{"compound": "LaCuZnP2", "space_group": "P3m1", "method": "HSE06", "optical dielectric constant": 14.0, "index of refraction": 3.74, "n_max − n_min": 0.228, "normal-incidence reflectivity from ε∞": 0.334, "electronic dipole polarizability [Å³ per formula unit]": 18.7}
{"compound": "N1 O3 P1 Sr2", "space_group": "Pnma, No. 62", "system": "free carriers (electrons)", "method": "r²SCAN + SOC", "Seebeck coefficient at 900 K and a carrier concentration of 1e+18 cm⁻³ [μV K⁻¹]": -551, "Seebeck coefficient at 900 K and a carrier concentration of 1e+19 cm⁻³ [μV K⁻¹]": -354, "Seebeck coefficient at 900 K and a carrier concentration of 1e+20 cm⁻³ [μV K⁻¹]": -172, "Seebeck coefficient at 900 K and a carrier concentration of 1e+21 cm⁻³ [μV K⁻¹]": -75}
{"compound": "hcp nickel", "method": "r2SCAN", "one-dimensional r.m.s. amplitude of vibration of nickel atoms at 0 K [angstrom]": 0.040}
{"compound": "Al2O3", "space_group": "C2/m", "method": "r2SCAN", "Frohlich constant for electrons": 1.61, "electron-polaron binding energy Eb [meV]": 167, "electron polaron effective mass [m_e]": 0.55, "hole–LO-phonon Fröhlich coupling αh": 7.72, "average LO phonon energy [meV]": 102}
{"compound": "Ru1 Te1 Zr1", "space_group": "F-43m, No. 216", "method": "r2SCAN", "atomic volume [Å³/atom]": 20.8}
{"compound": "Zn2GeTe4", "space_group": "I-42m", "method": "r2SCAN", "n (E ⊥ c)": 3.066, "refractive index for light polarized along the c axis": 3.138}
{"compound": "CaHf(PO4)2", "space_group": "C2/m", "system": "holes", "method": "r²SCAN + SOC", "highest power factor normalised by the relaxation time at 300 K [×10¹⁰ W/(m K² s)]": 16, "highest power factor normalised by the relaxation time at 600 K [×10¹⁰ W/(m K² s)]": 23, "highest power factor normalised by the relaxation time at 900 K [×10¹⁰ W/(m K² s)]": 26}
{"compound": "Hg3SeS2", "space_group": "Cc", "method": "r²SCAN + SOC", "remark": "The undoped crystal's own electrons and holes change the coefficient by 10 μV/K or more up to 10¹⁹ per cm³ at 300 K, up to 10²⁰ at 600 K and up to 10²⁰ at 900 K, and the second set's often at heavier doping and lower temperature too. Those values, of which some even have their sign reversed, hang on the overlap, and on giving electrons and holes the same relaxation time. r2SCAN can close a real gap", "undoped electrical conductivity over relaxation time at 300 K [×10¹⁸ per Ω m s]": 0.90, "undoped electrical conductivity over relaxation time at 600 K [×10¹⁸ per Ω m s]": 2.3, "undoped electrical conductivity over relaxation time at 900 K [×10¹⁸ per Ω m s]": 4.0}
{"compound": "Al1 As1 In2 Se3", "space_group": "Cm, No. 8", "system": "at 300 K", "method": "r²SCAN+rVV10", "phononic part of the thermal conductivity [W/m-K]": 4.7, "isotopically pure lattice thermal conductivity [W/m-K]": 4.8, "phonon thermal conductivity for a grain size of 100 nm [W/m-K]": 3.0, "phonon thermal diffusivity [mm²/s]": 3.3, "volumetric specific heat at constant volume [MJ/(m³ K)]": 1.42, "heat-capacity-weighted anharmonic phonon linewidth as a percentage of frequency": 1.0}
{"compound": "Ag1 In1 Sb1 Se4", "space_group": "Imma, No. 74", "system": "at 300 K", "method": "r²SCAN+rVV10", "median mean free path (MFP) of heat-conducting phonons [nm]": 23, "median heat-carrier speed [km s⁻¹]": 1.6, "κ-weighted median phonon relaxation time [ps]": 12}
{"compound": "Cu2 S2 Sr1", "space_group": "Pnma, No. 62", "system": "at 300 K", "method": "r2SCAN", "cubic-to-harmonic force ratio in percent at classical thermal displacements": 25, "percent of heat-carrying phonon scattering due to four-phonon processes": 16, "100 × κC/(κP + κC)": 19}
{"compound": "gamma-BaAlF5", "space_group": "P21", "method": "r2SCAN", "highest linear electro-optical (Pockels) coefficient [pm/V]": 1.86, "maximum electro-optic figure of merit n³r [pm/V]": 6.17, "maximum electro-optic figure of merit n³r/ε (ε along the field) [pm/V]": 0.61}